Computed values

* M-phase (P21/c) HfO2 (001) film with 4 layers of metal ions and vacuum on both sides, F substituted for O at 2 F per O, 2 O replaced per 26 Å² on each face: r²SCAN+rVV10 (remark: not checked against measurements) surface stress f along the 5.09 Å cell axis (f > 0 for tension) -1.03 N/m, transverse surface stress (90° to the 5.09 Å cell axis, tensile > 0) -0.03 N/m, absolute shear surface stress along the 5.09 Å lattice vector 1.34 N/m